At the DFT (r2SCAN) level, ZrRuSi [P-62m] shows a D_calc of 7.68 g/cm^3, an energy relative to the most stable decomposition products of 10 meV per atom, a cohesion energy of 6.54 eV per atom and a density of states at the Fermi level of 0.43 per eV per atom.
According to hybrid DFT (HSE06), MgNH [P4/nmm] has a calculated energy gap of 3.27 eV.
At the DFT (LDA) level, MgZrIr2 [Fm-3m] shows a calculated energy gap of 0.00 eV.
At the DFT (r2SCAN) level, ordered Mg₀.₄Zn₀.₆Se [I-4m2] shows a formation energy per atom of -1.08 eV per atom.